Computed values

Crystal  Symmetry  Functional  Computed band gap [eV]
Hf2Pd3Au4  C2/m, #12  r2SCAN+SOC  0.00
CoNiCu2  P-6m2, #187  PBEsol  0.00